First-principles data

Within optB86b-vdW on r²SCAN geometries, substitutional Cu on the C site (Cu$_{C}$) in HfC (space group Fm-3m) (remark: not checked against measurements) is found to have a Cu impurity formation energy, referenced to bulk Cu and diamond of 3.37 eV. Within rev-vdW-DF2, the reaction Mo(NH3)* → Mo* + NH3* on Mo/N-terminated β-Mo2N(001) (remark: this method puts whole depositions too far uphill; the program warned about an electronic state) is found to have a reaction energy with each species adsorbed separately of 0.13 eV. Within r²SCAN+rVV10, the etch reaction HfF4(s) + 2 CH3COOH(g) → HfF2(CH3COO)2(g) + 2 HF(g) of bulk solid HfF$_4$ (space group C2/c) is found to have an overall ΔE per removed atom of 2.79 eV. SiCl2 adsorbed on Si(100)-(2×1), with one Cl on each dimer atom (coverage 0.85 per nm², intact) was studied in r²SCAN+rVV10 (remark: at best metastable, as a reacted form is lower in r2SCAN+rVV10), where its sum of the net atomic Bader charges over the adsorbate equals -0.01 e and its vacuum level shift ΔE$_{vac}$ due to adsorption equals 0.30 eV. Within r²SCAN on r²SCAN+rVV10 geometries, 2H-WSe$_2$ (P63/mmc) substitutionally doped with niobium to 6.7×10²⁰ cm⁻³ (4.17% of the tungsten sites) (bulk layered crystal, periodic array of neutral dopants, at the undoped r2SCAN+rVV10 lattice, no spin-orbit coupling) (remark: not checked against measurements; the sampled k-points may miss some valleys) is found to have an E$_{VBM}$ − E$_F$ of the pure host at equal hole concentration with a homogeneous compensating background charge of 0.293 eV. gaseous Nb(NEt2)2 (name: bis(diethylamido)niobium) was studied in PBE0-D3(BJ)//ωB97X-D3(BJ) (remark: not checked against measurements), where its vertical ionisation energy (VIE) equals 5.86 eV, its adiabatic ionization energy (rearranged cation) equals 5.47 eV, its E(neutral) − E(anion) with both at the neutral equilibrium geometry equals 0.06 eV, its adiabatic electron affinity (AEA) equals 0.11 eV and its anion vertical detachment energy equals 0.11 eV. A Zn atom (bonded to 4 O; 3.91 Å from the defect) at an O vacancy holding two H (charge +2; as one H on metal and a hydroxyl; the missing O was bonded to 2 In and 2 Ga; nearest metals Ga at 1.8 Å, Ga at 2.2 Å, In at 2.4 Å, In at 2.5 Å and Zn at 3.5 Å) in non-crystalline In–Ga–Zn oxide with [In]:[Ga]:[Zn] = 4:2:3 was studied in r²SCAN (remark: not checked against measurements; a learned potential made the glass; without the cell's charged background, about 0.2 eV higher per unit of positive charge; with the core hole its sign may differ), where its initial-state zinc 1s core-electron binding energy minus its mean value in the film without defects equals -0.06 eV and its change in the atom's initial-state Zn 1s binding energy on introducing the defect equals 0.14 eV. gaseous HfCp2F2 (name: bis(cyclopentadienyl)difluorohafnium) was studied in ωB97M-V//ωB97X-D3(BJ) (remark: more diffuse functions might bind the anion more; the ion is at best metastable), where its Hf 5d character of the added electron's orbital in the geometry-optimised anion equals 43 %, its C 2p character of the added electron's orbital in the geometry-optimised anion equals 37 %, its F 2p character of the added electron's orbital in the geometry-optimised anion equals 7 %, its share of the attached electron's orbital in the relaxed anion not accounted for by the isolated atoms' occupied shells equals 9 % and its rms radius of the added electron's orbital at the anion equilibrium geometry equals 2.1 Å. a two-atom system of uncharged Ti and Lu in free space (lowest electronic state found, the interaction energy over the bare nuclei's repulsion) was studied in scalar-relativistic r²SCAN (remark: not checked against measurements; r2SCAN's free Ti atom has a configuration that isn't the lowest in CCSD(T)), where its Coulomb screening function at an internuclear distance of 1.6 Å equals 0.000493, its Coulomb screening function at an internuclear distance of 1.8 Å equals 0.000160, its Coulomb screening function at an internuclear distance of 2 Å equals 1.58e-06 and its Coulomb screening function at an internuclear distance of 2.2 Å equals -9.55e-05. a 5-layer stack of GaSe in AbbA CaaC AbbA CaaC AbbA stacking (sites lettered from the bottom, anions in capitals) was studied in DFT-LDA (remark: not checked against measurements; the LDA lacks long-range dispersion), where its binding energy per interface between layers equals 8.88 meV/Å^2. Within r²SCAN, a Ga atom (bonded to 4 O; 3.37 Å from the defect) at an O vacancy holding one H (charge -1; as H on metal; the missing O was bonded to 1 In, 2 Ga and 1 Zn; nearest metals Zn at 1.5 Å, Ga at 1.8 Å, Ga at 2.1 Å, Zn at 2.6 Å and In at 3.6 Å) in non-crystalline In–Ga–Zn oxide with [In]:[Ga]:[Zn] = 2:3:1 (remark: such values missed their lab check; a learned potential made the glass; metals trap two of the electrons, and in HSE06 such forms are almost never as stable as charge +1) is found to have a nuclear quadrupole coupling constant C_Q of ⁷¹Ga of -14.4 MHz and a quadrupole asymmetry parameter η of 0.82. The reaction [C6H5N]H* + Ta(NMe2)5 → [C6H5N]Ta(NMe2)4* + HNMe2 (Ta(NMe2)5 = pentakis(dimethylamido)tantalum) at a full inhibitor layer of aniline (bound by aniline → C6H6N* + ½ H2; 1.9 per nm²) on bare ruthenium(0001) (1.57 nm² cell, gas at 10 Pa) was studied in transition-state theory on rev-vdW-DF2//r²SCAN+rVV10 (remark: not checked against measurements; with estimated vibrations), where its log10 of the first-order rate constant for reaction of the adsorbed species, in s⁻¹, at 250 °C equals -0.4. Within DLPNO-CCSD(T)/CBS//B3LYP-D4 plus ωB97M-V/SMD solvation, the aqueous reaction Si(OH)2(CH3)(OSiH3) + H2O → Si(OH)3(CH3) + SiH3(OH) (undissociated molecules at 1 mol/L in pure water, no explicit solvent) (remark: checked against only a few measurements) is found to have a Δ$_r$G(25 °C) of 6.9 kJ mol⁻¹. Within DD-PBE0 on r²SCAN+rVV10 geometries, SrTiO$_3$ (perovskite, 4 f.u. cell, 1 Ba in place of Sr) ((001) film clamped to the lattice of SrVO3, space group Cmm2) (remark: not checked against measurements; for one orientation of the dopants) is found to have a theoretical electronic band gap of 3.57 eV. the splitting of a free MoOBr molecule into neutral MoO and Br fragments was studied in B2GP-PLYP-D3(BJ)//ωB97X-D3(BJ) (remark: not checked against measurements), where its BDE at 0 K equals 4.21 eV. Within r²SCAN, amorphous Ga$_2$O$_3$ with one O atom replaced by N (at an O site originally bonded to Ga at 1.81 Å, Ga at 1.89 Å, Ga at 1.90 Å) (remark: a learned potential made the glass; not checked against measurements, and a related check on crystals missed; a single hole may be bound too weakly; one site in one model) is found to have a correlation energy U including structural relaxation of 0.24 eV.